DFT results

Q: What does r2SCAN+D3(BJ) give for Re substituting for Al in AgAlO2 (P63/mmc) (1 in 8)?
A: The substitution energy is 6.9 eV.

Q: What does rVV10 give for the point defect Ga_Sn in trigonal HfZr2SnSe8 (P-3m1, No. 164) (site fraction 1/4)?
A: The substitution energy is 0.4 eV.

Q: What does MVS give for the point defect Si_Nb in L12 NbRu3 (Pm-3m, No. 221) (doped with 12.5% silicon)?
A: The DOS near E_F (about ±0.4 eV) is 1.051 states/eV per atom.

Task: estimate the HISS+SOC result for the (11-20) facet of trigonal NiAuSnSb (P3m1, No. 156) (film thickness 4.1 Å) (remark: doubtful).
Answer: work function φ 4.6 eV